{"compound": "FeCo₄", "space_group": "R3̄m", "method": "MEAM (force field)", "C44 [GPa]": 67.64, "Hill-averaged Poisson ratio": 0.337, "aggregate compressional wave velocity VP [km s⁻¹]": 6.026, "polycrystalline transverse sound velocity [km s⁻¹]": 2.988, "Debye temperature (elastic) [K]": 445.8}
{"compound": "Rh₃BSn", "space_group": "I4/mcm", "method": "PET-OMAD-S (machine-learned potential)", "C44 [GPa]": 42.28, "Hill-averaged Poisson ratio": 0.371, "aggregate compressional wave velocity VP [km s⁻¹]": 5.206, "polycrystalline transverse sound velocity [km s⁻¹]": 2.354, "Debye temperature (elastic) [K]": 330.5}
{"compound": "CsNa₂Bi", "space_group": "P3̄m1", "method": "DFT-PBEsol", "C44 [GPa]": 6.78, "Hill-averaged Poisson ratio": 0.236, "aggregate compressional wave velocity VP [km s⁻¹]": 2.256, "polycrystalline transverse sound velocity [km s⁻¹]": 1.327, "Debye temperature (elastic) [K]": 129.9}
{"compound": "Ti₄C₃As", "space_group": "P6₃/mmc", "method": "PET-OMat-S (machine-learned potential)", "C44 [GPa]": 141.4, "Hill-averaged Poisson ratio": 0.244}
{"compound": "La₄YGa₅", "space_group": "P4/mmm", "method": "PET-MAD-S 1.6 (machine-learned potential)", "remark": "doubtful: it relaxed to a cell whose proportions differ from the given one's by over 8%", "C44 [GPa]": 33.17, "Hill-averaged Poisson ratio": 0.337, "aggregate compressional wave velocity VP [km s⁻¹]": 3.206, "polycrystalline transverse sound velocity [km s⁻¹]": 1.590, "Debye temperature (elastic) [K]": 179.8}
{"compound": "Co₂Al₃", "space_group": "R3̄m", "method": "EAM (force field)", "remark": "doubtful: it relaxed to a cell whose proportions differ from the given one's by over 8%", "C44 [GPa]": 40.96, "Hill-averaged Poisson ratio": 0.296, "aggregate compressional wave velocity VP [km s⁻¹]": 5.686, "polycrystalline transverse sound velocity [km s⁻¹]": 3.061, "Debye temperature (elastic) [K]": 419.8}
{"compound": "CaMgTe2O8", "space_group": "P-3m1", "method": "DFT-PBEsol", "C44 [GPa]": 4.39, "frequency of the highest optical mode at Γ in the computed cell [cm-1]": 849.3, "Hill-averaged Poisson ratio": 0.424, "aggregate compressional wave velocity VP [km s⁻¹]": 4.580, "polycrystalline transverse sound velocity [km s⁻¹]": 1.667, "Debye temperature (elastic) [K]": 226.8}
{"compound": "MgHfZrPd", "space_group": "P4mm", "method": "PET-OMAD-S (machine-learned potential)", "C44 [GPa]": 63.24, "Hill-averaged Poisson ratio": 0.310, "aggregate compressional wave velocity VP [km s⁻¹]": 3.903, "polycrystalline transverse sound velocity [km s⁻¹]": 2.050, "Debye temperature (elastic) [K]": 253.9}